First-principles data

formula & space group & case & theory & direction-averaged surface stress (tensile positive) [N/m] \\
\hline
Cr$_3$GeN & P$\bar{4}$2$_1$m, no. 113 & (100)-oriented surface, top layer Cr, then CrGeN & r²SCAN & 0.7 \\
CoY$_3$O$_6$ & Cmc2$_1$, no. 36 & (100)-oriented surface, top layer a half layer of O, then Y, a half layer of O and YCoO$_2$ & r²SCAN+U & -0.5 \\
BiCuCa & P6$_3$/mmc, no. 194 & (0001)-oriented surface, top layer a half layer of Ca, then CuBi & r²SCAN+rVV10 & -0.4 \\
ZnYPO & R$\bar{3}$m, no. 166 & (0001)-oriented surface, top layer Zn, then P & r²SCAN & -0.1 \\